With r²SCAN, we obtain for Ga3Al2P3Sb2 (Imm2) a volume per atom of 23.6 Å³ per atom.